First-principles data

compound & symmetry & system & theory & surface formation energy [J m-2] \\
\hline
CdIr2Se4 & Fd-3m, #227 & (111) facet & DFT (r2SCAN) & 0.95 \\
TaNb5Se8 & Pm, #6 & (100) facet & DFT (r2SCAN) & 0.61 \\